With r²SCAN+U, we obtain for Li2CrTiO4 [Pnma] a net moment of 0.25 μB per atom.

With r2SCAN meta-GGA, we obtain for Ca₂Ni₃N₂ [#64] a net moment of 0.00 μB per atom.

With r2SCAN meta-GGA, we obtain for Li₃Sc₂PaS₆ [#12] a net moment of 0.00 μB per atom.

With r2SCAN meta-GGA, we obtain for MnRhIr₂ [#139] a net moment of 0.00 μB per atom.

Calculations on La2Ni8P [Amm2] with r2SCAN meta-GGA yield a net moment of 0.00 μB per atom.

With r²SCAN+rVV10, we obtain for NaCuCrTe₃ [#11] a net moment of 0.45 μB per atom.

With r²SCAN+rVV10, we obtain for Ca₅As₂ [#2] a net moment of 0.00 μB per atom.

Calculations on Ba3Sn2MoO9 [C2/m] with r²SCAN+U yield a net moment of 0.00 μB per atom.

Calculations on TlAgTcBr₆ [#149] with r²SCAN+rVV10 yield a net moment of 0.00 μB per atom.

With r2SCAN meta-GGA, we obtain for Zr2TiAl3 [P63/mmc] a net moment of 0.14 μB per atom.

Calculations on NpPuTe₆ [#38] with r²SCAN+rVV10 yield a net moment of 1.09 μB per atom.

Calculations on ScZr₃Zn₈ [#160] with r2SCAN meta-GGA yield a net moment of 0.34 μB per atom.

With r²SCAN+rVV10, we obtain for C6H18Cl2MnN18O4 [P3] a net moment of 0.10 μB per atom.

Calculations on Sr₃CaGa [#136] with r2SCAN meta-GGA yield a net moment of 0.01 μB per atom.

With r²SCAN+rVV10, we obtain for Y₃In₃TiTe₈ [#166] a net moment of 0.01 μB per atom.

Calculations on Mo₂Fe₃Ge [#166] with r2SCAN meta-GGA yield a net moment of 1.29 μB per atom.

Calculations on Y2Tc2O7 [Fd-3m] with r2SCAN meta-GGA yield a net moment of 0.00 μB per atom.

With r2SCAN meta-GGA, we obtain for Ti₆Zn₂CN [#225] a net moment of 0.06 μB per atom.

With r2SCAN meta-GGA, we obtain for Co₂FeAl [#123] a net moment of 1.25 μB per atom. When Co2FeAl (Heusler, Fm-3m) is measured, the saturation moment per atom is 1.3 μB (polycrystal, 4.2 K, SQUID magnetometry).

With r2SCAN meta-GGA, we obtain for Co₄Ni₂Rh₃ [#12] a net moment of 1.32 μB per atom.

Calculations on Gd4TiO4Te4 [C2/m] with r2SCAN meta-GGA yield a net moment of 0.00 μB per atom.

With r2SCAN meta-GGA, we obtain for Ti₃Ge [#139] a net moment of 0.00 μB per atom.

Calculations on Co3Rh2Ga8 [Cmmm] with r2SCAN meta-GGA yield a net moment of 0.00 μB per atom.

Calculations on 2H-AgFeO₂ with r²SCAN+U yield a net moment of 0.00 μB per atom.

Calculations on GdNbO4 [P2/c] with r2SCAN meta-GGA yield a net moment of 0.00 μB per atom.

With r2SCAN meta-GGA, we obtain for Zr5Fe [C2/m] a net moment of 0.00 μB per atom.

With r2SCAN meta-GGA, we obtain for LiNiPt2 [Cmmm] a net moment of 0.00 μB per atom.

Calculations on NpO2(SeO3) [P21/m] with r²SCAN+rVV10 yield a net moment of 0.00 μB per atom.

With r2SCAN meta-GGA, we obtain for ordered Rb₁.₅Na₀.₅BO₃ [#164] a net moment of 0.00 μB per atom.

With r2SCAN meta-GGA, we obtain for Ag₂PdGaF₆ [#2] a net moment of 0.00 μB per atom.

With r2SCAN meta-GGA, we obtain for Fe2Pd8Sb [C2/m] a net moment of 0.74 μB per atom.

Calculations on C12H32Br2NiO4S6 [P-1] with r²SCAN+rVV10 yield a net moment of 0.00 μB per atom.